DFT results

## HfNb$_{2}$Mo$_{8}$(001) surface (C2/m), thickness t = 13.7 Å
DFT-r2SCAN results
vacuum work function: 3.70 eV

## Ti4N3 (I4/mmm), (100) surface, 6.3 Å film
r2SCAN+D3(BJ) results
vacuum work function: 2.88 eV

## Sc$_{4}$OsCl$_{4}$(001) surface (C2/c), thickness t = 12.1 Å
DFT-PBEsol results
vacuum work function: 3.37 eV

## Hf$_{2}$InB$_{2}$(110) surface (Cmmm), thickness t = 9.1 Å
DFT-HSE06 results
vacuum work function: 3.67 eV

## CoTi$_{2}$Si$_{2}$(100) surface (P4/mbm), thickness t = 5.9 Å
DFT-PBEsol results
vacuum work function: 4.19 eV

## MgRuGa, (100) film, about 10 Å thick (on the ordered crystal's own axes), with Al for the outermost Ga
DFT-PBEsol results
vacuum work function: 4.25 eV

## Ca$_{3}$Mg$_{4}$(10-10) surface (P6$_{3}$/m), thickness t = 8.1 Å
DFT (LDA) results
vacuum work function: 2.99 eV

## BaCu$_{2}$Al(10-10) surface (R-3m), thickness t = 3.7 Å
DFT (LDA) results
vacuum work function: 3.37 eV

## Pd$_{5}$Ni$_{7}$, (100)-cut slab, film thickness ca. 12 Å, Miller–Bravais indices {10-12} in the hexagonal parent, Pt substitution at the outermost Pd positions
DFT-HSE06 results
remark: doubtful
vacuum work function: 4.53 eV

## iron disilicide, (110)-cut slab, film thickness ~8 Å
DFT-r2SCAN results
vacuum work function: 4.85 eV

## Ni$_{5}$GeAs$_{2}$(001) surface (Immm), thickness t = 11.2 Å
DFT-r2SCAN results
vacuum work function: 5.05 eV

## Sc$_{4}$Rh$_{2}$AuCu(10-10) surface (R-3m), thickness t = 5.3 Å
DFT-HSE06 results
vacuum work function: 3.32 eV

## MgSc$_{2}$Pt$_{2}$(100) surface (P4/mbm), thickness t = 14.9 Å
DFT (LDA) results
vacuum work function: 3.75 eV

## V$_{5}$Mo$_{4}$Rh(110) surface (P4/mmm), thickness t = 8.6 Å
DFT-r2SCAN results
vacuum work function: 4.68 eV

## Hf$_{2}$Zr$_{2}$S$_{5}$Te$_{3}$, ultrathin sheet
DFT-r2SCAN results
vacuum work function: 5.12 eV

## Cu$_{7}$Al$_{6}$(10-11) surface (R-3m), thickness t = 12.4 Å
DFT-PBEsol results
vacuum work function: 4.54 eV